Computed values

| crystal | case | method | remark | ¹⁷O quadrupolar coupling constant C_Q [MHz] |
|---|---|---|---|---|
| InGaZnO$_4$ (amorphous, low density, 4.75 g/cm³) | O atom (bonded to 2 In and 1 Zn; 2.92 Å from the defect) at an O vacancy (charge 0; the missing O was bonded to 2 In, 1 Ga and 1 Zn; nearest metals Zn at 1.8 Å, Ga at 1.9 Å, In at 2.6 Å, In at 2.6 Å and Ga at 3.3 Å) | LAK on r²SCAN geometries | such values missed their lab check; a learned potential made the glass; the sign means little, as η is near 1 | 4.80 |